Simulation summary

Within r2SCAN+U, KPb2UCl8 [P2/m] is found to have an average electron effective mass of 0.86 m₀.
AgCu3O4 [P42/m] was studied in DFT-r2SCAN, where its average electron effective mass equals 2.10 m₀.
C6H4B2Cl6N2Se [C2/c] was studied in r2SCAN+rVV10, where its average electron effective mass equals 19.00 m₀.
Within DFT-r2SCAN, K2WO2F4 [C2/m] is found to have an average electron effective mass of 12.00 m₀.
AgTeSe [P1] was studied in r2SCAN+rVV10, where its average electron effective mass equals 0.28 m₀.
Within DFT-r2SCAN, zinc tellurite [P21/c] is found to have an average electron effective mass of 0.71 m₀.
KNb13O33 [C2/m] was studied in DFT-r2SCAN, where its average electron effective mass equals 0.91 m₀.
Within DFT-r2SCAN, calcium orthostannate [Imma] is found to have an average electron effective mass of 0.39 m₀.
Within DFT-r2SCAN, aluminium oxyfluoride [P41212] is found to have an average electron effective mass of 0.46 m₀.
C12H22F3OP [Cc] was studied in r2SCAN+rVV10, where its average electron effective mass equals 20.00 m₀.
YAcBi2O6 [R3] was studied in DFT-r2SCAN, where its average electron effective mass equals 1.00 m₀.
BaMgO2 [Cmcm] was studied in DFT-r2SCAN, where its average electron effective mass equals 0.57 m₀.
Within r2SCAN+rVV10, ordered W0.5Mo0.5Te1.5Se0.5 [P3m1] is found to have an average electron effective mass of 0.68 m₀.
C5H6N4O3 [P21/c] was studied in r2SCAN+rVV10, where its average electron effective mass equals 4.70 m₀.
KBSe3 [Cc] was studied in r2SCAN+rVV10, where its average electron effective mass equals 1.70 m₀.
Within DFT-r2SCAN, Ag6Zn3F14 [P3] is found to have an average electron effective mass of 14.00 m₀.
Within DFT-r2SCAN, Rb3K2TlF6 [C2/m] is found to have an average electron effective mass of 1.00 m₀.
Ca3GaN3 [R3m] was studied in DFT-r2SCAN, where its average electron effective mass equals 0.31 m₀.
Sr2VO(PO4)2 [Cc] was studied in r2SCAN+U, where its average electron effective mass equals 2.90 m₀.
Within r2SCAN+U, Eu2Fe(BO3)2 [C2/m] is found to have an average electron effective mass of 1.20 m₀.
Within DFT-r2SCAN, Rb2ZrMo3O12 [C2/c] is found to have an average electron effective mass of 2.10 m₀.
Within DFT-r2SCAN, In3Ga5O12 [Ia-3d] is found to have an average electron effective mass of 0.23 m₀.
Rb2CrO3 [C2/c] was studied in r2SCAN+U, where its average electron effective mass equals 8.80 m₀.
Within DFT-r2SCAN, SrAlAmO4 [I4mm] is found to have an average electron effective mass of 12.00 m₀.